Simulation summary

crystal	system	method	remark	result
Ti diffusion along the Σ9 (221)[1-10] STGB in fcc Ir	-	r²SCAN	this method missed its lab check	substitutional Ti energy relative to the most stable Ti site there 0.00 eV; energy of the Ti_Ir–V_Ir pair relative to the most stable Ti state there 1.22 eV; relative stability of the Ti interstitial/interstitialcy (energy above the lowest-energy Ti state there) 2.83 eV
Ti diffusion along the coincidence interface of Cu(111) with β-Si3N4(0001)	9:1 lattice match, 0° rotation, strains of -0.3% and -0.3% in Si3N4	GGA-PBEsol	the same calculation in r2SCAN missed its lab check; an idealized interface	substitutional Ti energy relative to the most stable Ti site there 0.00 eV; energy of the Ti_Cu–V_Cu pair relative to the most stable Ti state there 0.05 eV; relative stability of the Ti interstitial/interstitialcy (energy above the lowest-energy Ti state there) 0.28 eV